DFT results

| crystal | system | theory | remark | result |
|---|---|---|---|---|
| amorphous Ga-Zn oxide (Ga:Zn = 1:5) | Zn atom (bonded to 4 O at 1.94 to 2.05 Å), defect-free, quenched sample 4 | LAK on r2SCAN geometries | such values missed their lab check; a learned potential made the glass | ⁶⁷Zn quadrupolar coupling constant C_Q 24.4 MHz |
| amorphous In-Zn-O with In:Zn = 1:5 | Zn atom (with a share of the trapped electrons; neighbours O at 1.97, 1.99 and 2.07 Å; nearest metal Zn at 2.51 Å; 1.59 Å from the defect) at an O vacancy (charge 0; the missing O was bonded to 4 Zn; nearest metals Zn at 1.6 Å, Zn at 1.8 Å, Zn at 1.8 Å, Zn at 2.2 Å and Zn at 2.7 Å) | HSE06 on r2SCAN geometries | such values missed their lab check; a learned potential made the glass; it may ionize in a larger cell | ⁶⁷Zn quadrupolar coupling constant C_Q -21.8 MHz; asymmetry parameter of the nuclear quadrupole interaction 0.52 |